crystal & symmetry & system & method & density of states within about 0.4 eV of the Fermi energy [states/eV per atom] \\
\hline
InAl3B4As8 & No. 8 & - & HSE & 0.034 \\
Cr3WMo2C6 & No. 156 & manganese on the chromium site (Mn_Cr) (site 2 of 3), 8.33% Mn doping & GGA-PBEsol & 0.283 \\